formula & space group & case & functional & remark & E_surf [J m-2] \\
\hline
Ti2Ge3Si & C2221 & (111) surface & DFT-r2SCAN & - & 1.45 \\
monoclinic Cd2InBi5(22-1) slab & Cm & - & r2SCAN+rVV10 & - & 0.45 \\
triclinic Hg7In32CrSe24(010) slab & P1 & - & r2SCAN+rVV10 & - & 0.42 \\
tetragonal Zr2Co2Zn(210) slab & P4/mbm & - & DFT-r2SCAN & - & 1.89 \\
tetragonal GdRu4Sn4Sb2(001) slab & I-42m & - & DFT-r2SCAN & - & 1.33 \\
tetragonal Ga4SnSb2Se(110) slab & I-4 & - & DFT-r2SCAN & may be polar & 0.57 \\
rhombohedral ordered ZnSe0.75S0.25(11-23) slab & R3m & - & DFT-r2SCAN & - & 0.59 \\
monoclinic AgRhS2(11-1) slab & P2_1/m & - & DFT-r2SCAN & - & 0.65 \\